Q: What does PBEsol give for InFe3O6 (R3) (under biaxial strain of -2% in the (0001) plane)?
A: The lattice strain perpendicular to the (0001) planes is 2.088 %.

Task: estimate the PBE result for IrCo3Si4 (R3) (-2% biaxial strain in the (0001) plane).
Answer: lattice strain perpendicular to the (0001) planes 1.719 %